Computed values

We ran DFT-r2SCAN on a slab cut parallel to the (110) plane of Cl1 Cs1 (approximately 8 Å thick, with Tl on the outermost Cs sites) and found that its electron affinity (EA) is 3.53 eV.
We ran PBE+D3 on a free-standing 2D crystal of trigonal ordered In0.5Ga0.5S0.5Se0.5 (space group P3m1) (2 layers thick) and found that its conduction-band effective mass is 0.17 m₀.